Task: estimate the r2SCAN+rVV10//rev-vdW-DF2 result for the reaction Ir(MeCp)(cod)* → Ir(cod)* + (MeCp)* on Ir(211) precovered with 7.7 NH per nm² (1.82 nm² cell, cod: 1,5-cyclooctadiene) (remark: the same calculation in rev-vdW-DF2 missed its lab check on clean surfaces' barriers; any barrier to entering the layer is left out).
Answer: transition-state energy referenced to the vapor-phase reactant -0.97 eV